Crystal, Symmetry, System, Functional, Remark, Result
(110)-oriented In1 Mg2 Rh3 surface, "P4/mmm, No. 123", 8.9 Å film, rev-vdW-DF2, -, density of states within about 0.2 eV of the Fermi energy 0.665 states/eV per atom
(110)-oriented Ca1 Mg2 Y3 surface, "P4/mmm, No. 123", 5.3 Å film, GGA-PBEsol, -, calculated band gap 0.0 eV
In7P4As3, P1, "Ge substituting for P (site 4 of 4), 1 in 8", HSE, -, calculated widest band gap in the vicinity of the Fermi level 0.601 eV; calculated energy gap between occupied and unoccupied states 0.000 eV
Ba1 Ge2 Pd1, "R-3m, No. 166", -, MACE-MPA-0 (machine-learned potential), without LO-TO splitting, highest Γ-point phonon frequency 158 cm⁻¹